orthorhombic CoO$_4$Sb (space group Imma), (1 1 0) surface, 4.2-Å-thick slab; PBEsol; mean NN distance 1.864 Å; vertical distance between the film's topmost and bottommost nuclei 2.391 Å; separation of the closest pair of atoms 1.814 Å
HfZr2N3 (space group P-3m1), (10-10) surface, 11.1 Å film; PBEsol; mean NN distance 2.165 Å; vertical distance between the film's topmost and bottommost nuclei 9.800 Å; separation of the closest pair of atoms 2.019 Å
trigonal Ga$_2$InO$_6$Sc (space group P$\bar{3}$m1), (10$\bar{1}$0) surface, 11.5-Å-thick slab; PBEsol; mean NN distance 1.961 Å; vertical distance between the film's topmost and bottommost nuclei 10.90 Å; separation of the closest pair of atoms 1.817 Å
hcp platinum, (11$\bar{2}$0) surface, 8.3-Å-thick slab; PBE; mean NN distance 2.632 Å; vertical distance between the film's topmost and bottommost nuclei 6.589 Å; separation of the closest pair of atoms 2.619 Å